Computed values

At the HSE06 level, a single oxygen vacancy flanked by 2 N that substitute for 2 O, near the interface of amorphous SiO<sub>2</sub> on amorphous InGaZnO<sub>4</sub> (0.3 Å into the amorphous SiO2 from interface 1) (remark: one site in one model; a metastable level; the defect moves or rebonds away from this site; includes a wider rearrangement of the stack; this method missed its lab check) shows a transition level above valence band of amorphous InGaZnO4 (+1/0) of 1.03 eV.